Simulation summary

| Compound | Space group | Case | Theory | Remark | Result |
|---|---|---|---|---|---|
| Ba6ZrTe3Se5 | Fmm2, #42 | - | RS-DDH | - | computed band gap 2.67 eV |
| Ni2In-type Co2Ge | - | - | HSE06 hybrid DFT | - | volume 11.0 Å³ per atom |
| Mg4SrEr | I-4m2 | - | r2SCAN meta-GGA | - | density of states within about 0.4 eV of the Fermi level 0.987 states/eV per atom; spin polarisation near the Fermi level -29.50 %; largest spin moment on one atom 2.647 μB; energy of mixing from Mg2Sr and Mg2Er in the Fd-3m structure 25.34 meV/atom |
| Pb2ZnSe3 | Cc | - | HSE06 hybrid DFT | - | density 6.576 g/cm³; mean distance to the nearest neighbour 2.594 Å; lattice constant a 9.328 Å; lattice constant b 12.61 Å; lattice constant c 7.052 Å; β of the conventional cell 119.2 ° |
| Ti4Co3Cu | Pmmm, #47 | - | optB88-vdW | - | density of states within about 0.2 eV of the Fermi level 1.116 states/eV per atom; spin polarisation near the Fermi level 19.16 %; largest spin moment on one atom 0.665 μB |
| YRhPtZn | F-43m | - | r2SCAN meta-GGA | - | density of states within about 0.2 eV of the Fermi level 0.499 states/eV per atom; mean Fermi velocity 4.460 10⁵ m/s |
| InNbO4 | Pnc2, #30 | - | HSE06 hybrid DFT | - | computed band gap 4.90 eV |
| Ga2At3 | I41/amd, #141 | biaxially strained by -0.75% in the (110) plane | HSE06 hybrid DFT | - | computed band gap 0.00 eV |
| Na3CrH6 | R-3, #148 | - | vdW-DF-cx | - | volume 11.5 Å³ per atom |
| Fe6IrRh2Au3 | C2/m, #12 | - | MS-B86bl | doubtful: it includes the strain energy of another functional's geometry | energy of formation -0.04 eV per atom |
| TiCr3Al2 | P4/mmm, #123 | - | PET-OMat-S (machine-learned potential) | - | energy of formation -0.01 eV per atom |
| NaLi3B2F10 | C2/m | +0.5% biaxial strain in the (001) plane | PET-OMat-S (machine-learned potential) | - | energy relative to the unstrained cell 0.155 meV/atom; mean in-plane stress, positive in tension 0.423 GPa |